Simulation summary

At the HSE06 level, trigonal SrSiTeO6 (P312, no. 149) shows a computed band gap of 5.42 eV.